First-principles data

SnSc3O in Pm-3m, neutral tin vacancy (V_{Sn}), relative to the pure elements, supercell of 35 atoms by SOGGA (remark: doubtful: it includes the strain energy of another functional's geometry) → formation energy 3.26 eV
Mg3Cd3S5Se in Pm, neutral Mg vacancy (site 1 of 3), 24-atom cell, from the pure elements by PET-OMat-S (machine-learned potential) (remark: doubtful: this method may have relaxed the cell to another structure than the given one) → formation energy 4.47 eV
BiLa4Te7 in P-4m2, neutral bismuth-on-tellurium antisite (Bi_{Te}) (site 4 of 5), relative to the pure elements, supercell of 24 atoms by hybrid DFT (HSE06) (remark: doubtful: it includes the strain energy of another functional's geometry) → formation energy 2.06 eV
Cd5MgTe6 in P2, neutral magnesium-on-cadmium antisite (Mg_{Cd}) (site 1 of 3), relative to the pure elements, supercell of 24 atoms by DFT (r2SCAN) → formation energy -0.99 eV
In2Ni6N in P4/mmm, neutral nickel vacancy (V_{Ni}) (13-fold site), relative to the pure elements, supercell of 36 atoms by DFT-PBEsol → formation energy 0.75 eV
W2NbS3Te3 in Cm, neutral tungsten vacancy (V_{W}) (10-fold site), relative to the pure elements, supercell of 27 atoms by hybrid DFT (HSE06) (remark: doubtful: it includes the strain energy of another functional's geometry) → formation energy 3.84 eV
SnSTe in R3m, neutral tin-on-tellurium antisite (Sn_{Te}) (3-fold site), relative to the pure elements, supercell of 24 atoms by r2SCAN+SOC (remark: doubtful: it includes the strain energy of another functional's geometry) → formation energy 0.37 eV
Au3Nb13 in Amm2, neutral gold-on-niobium antisite (Au_{Nb}) (site 2 of 7), in the niobium-rich limit, using a cell of 32 atoms by r2SCAN+SOC (remark: doubtful: it includes the strain energy of another functional's geometry) → formation energy 0.36 eV
PdMg11Ca in C2/m, neutral magnesium vacancy (V_{Mg}) (next to 1 Ca, 12 Mg and 1 Pd), relative to the pure elements, supercell of 52 atoms by SevenNet-l3i5 (machine-learned potential) → formation energy 0.65 eV
BaLaTe2 in R3m, neutral Ba interstitial, 28-atom cell, from the pure elements by r2SCAN+SOC (remark: doubtful: it includes the strain energy of another functional's geometry) → formation energy 2.07 eV
ZrTiAu6 in C2/m, neutral Zr vacancy, 32-atom cell, from the pure elements by DFT-PBEsol → formation energy 2.88 eV
AlGaAsSb in P-4m2, neutral antimony-on-aluminum antisite (Sb_{Al}) (next to 4 As), relative to the pure elements, supercell of 32 atoms by DFT-PBEsol → formation energy 2.16 eV